compound	symmetry	system	theory	result	lab value
ZnZrCl6	P-31c	-	r2SCAN+rVV10	volume 25 Å³ per atom	-
Ga2TeSe2	Cc	bands: hse06, direction: fastest, kelvin: 300, field: 100, length: 50	ensemble Monte Carlo (on r2SCAN's valleys corrected by HSE06)	electron mobility along the field by Monte Carlo 910 cm²/(V s)	-
CaCrO3	Pnma	-	GGA-PBEsol	density 4.56 g/cm³; energy above competing phases -13 meV/atom; states at Fermi level 0.59 per eV per atom	-
2H-silver gallium oxide	-	-	r²SCAN	formation energy -1.4 eV per atom	-
hexagonal tungsten disilicide	P6_222	-	r²SCAN	shear modulus 166 GPa; Young's modulus 404 GPa	WSi2 (I4/mmm): shear modulus 204 GPa, Young's modulus 467.9 GPa
Sr3Pd3Sn(170) surface	Cmcm	-	r2SCAN+rVV10	surface energy 0.9 J/m²	-
SmAuGa(201) surface	Pnma	-	r²SCAN	surface energy 1.2 J/m²	-
K3Na(SO4)2	P-3m1	(10-10) surface	r2SCAN+rVV10	surface energy 0.5 J/m²	-